First-principles data

When ZrMo2O8 (phase not stated) is measured, the density is 3.9 g/cm³. r²SCAN+D3(BJ) gives ZrMo<sub>2</sub>O<sub>8</sub> (space group C2/m) a cell parameter a of 9.780 Å, a unit-cell parameter b of 6.018 Å, a lattice parameter c of 5.446 Å, a crystallographic density D<sub>x</sub> of 4.271 g/cm³, an average nearest-neighbor distance ⟨d<sub>NN</sub>⟩ of 1.790 Å and a cell angle beta (conventional cell) of 94.20 deg.

r2SCAN meta-GGA predicts that Zr8SiC3 (space group R-3m) (at 4 GPa) has a cell parameter a of 6.672 Å, a lattice parameter c of 17.10 Å, a crystallographic density D<sub>x</sub> of 6.001 g/cm³, an average nearest-neighbor distance ⟨d<sub>NN</sub>⟩ of 2.310 Å, a minimum distance from Zr to its nearest neighbors of 2.283 Å and a distance from zirconium to the furthest atom in its first coordination sphere of 2.515 Å.